DFT results

compound & symmetry & functional & remark & bulk elastic modulus [GPa] \\
\hline
tetragonal Zn$_4$SSe$_2$Te & I$\bar{4}$2m & GGA-PBEsol & - & 64 \\
Zr4AgCu & P4/mmm & EAM (force field) & doubtful: it relaxed to a cell whose proportions differ from the given one's by over 8% & 108 \\